First-principles data

Q: What does HSE06 give for Ca4In2Ga2P3N (I4mm, tetragonal)?
A: The theoretical VBM–CBM gap is 0.00 eV.

Task: estimate the HSE06 result for an O_i^{0} center in Cu2In3Ga (P-4m2, tetragonal) (24-atom host supercell, chemical potentials taken from the elemental phases) (remark: doubtful: it includes the strain energy of another functional's geometry).
Answer: E_f -0.87 eV

Task: estimate the r2SCAN+D3(BJ)-ATM result for a Si_P center (site 1 of 5) in Ga5AlP5As (P3m1, trigonal) (substituted fraction x = 1/15).
Answer: substitutional energy 1.93 eV

Task: estimate the HSE06 result for the (100) surface of BaMgAg (I4/mmm) (9.4 Å film) (remark: doubtful: it includes the strain energy of another functional's geometry).
Answer: surface energy 0.49 J/m^2

Q: What does HSE06 give for a Vac_V^{0} center in LaV2Si2C (P4/mmm, tetragonal) (24-atom host supercell, chemical potentials taken from the elemental phases) (remark: doubtful: it includes the strain energy of another functional's geometry)?
A: The E_f is 3.00 eV.

Task: estimate the r2SCAN result for a Zr_Nb center in NbVMo6 (Amm2, orthorhombic) (substituted fraction x = 1/4).
Answer: near-Fermi-level density of states (DOS, window half-width ≈ 0.4 eV) 0.519 states/eV per atom

Task: estimate the optPBE-vdW result for a (100)-oriented surface of YTe2 (P4/nmm, tetragonal) (11.0 Å thick layer) (remark: doubtful).
Answer: near-Fermi-level density of states (DOS, window half-width ≈ 0.2 eV) 0.446 states/eV per atom

Task: estimate the r2SCAN result for CrIr2Pd (R-3m).
Answer: near-Fermi-level density of states (DOS, window half-width ≈ 0.2 eV) 0.828 states/eV per atom and mean Fermi speed 5.044 10⁵ m/s

Task: estimate the HSE06 result for a (10-10)-oriented surface of ScIrGa (P-62m, hexagonal) (6.1 Å thick layer).
Answer: near-Fermi-level density of states (DOS, window half-width ≈ 0.2 eV) 0.468 states/eV per atom

Task: estimate the AM05 result for VGa2O4 (Imma, orthorhombic).
Answer: near-Fermi-level density of states (DOS, window half-width ≈ 0.4 eV) 0.368 states/eV per atom and maximum atom-resolved spin moment 2.256 Bohr magnetons

Task: estimate the PBEsol result for Sr2Pb4TeSe5 (C2/m, monoclinic).
Answer: volume per atom 29.9 Å^3/atom

Task: estimate the PBEsol result for Ge6TeSe2S3 (P1, triclinic) (remark: doubtful: the gap is so narrow that the bands may be inverted).
Answer: m_e* 0.14 m₀

Q: What does r2SCAN give for a Vac_Co^{0} center in V2Co2Zn (P4/mbm, tetragonal) (30-atom host supercell, chemical potentials taken from the elemental phases)?
A: The E_f is 1.20 eV.

Task: estimate the LDA result for a P_O center (1-fold site) in Bi2TiO5 (Cmc21, orthorhombic) (substituted fraction x = 1/20) (remark: doubtful: it includes the strain energy of another functional's geometry).
Answer: substitutional energy 6.31 eV

Q: What does HISS give for Ba2Mg2Sb3 (P-1)?
A: The theoretical max. energy gap near E_F is 0.882 eV and the theoretical energy gap between occupied and unoccupied states is 0.882 eV.

Task: estimate the TPSSh result for Hg substituting for Ag in AgMnBr3 (C2/m) (25% Hg).
Answer: theoretical max. energy gap near E_F 1.038 eV, M_tot per cell 19 Bohr magnetons and maximum atom-resolved spin moment 4.519 Bohr magnetons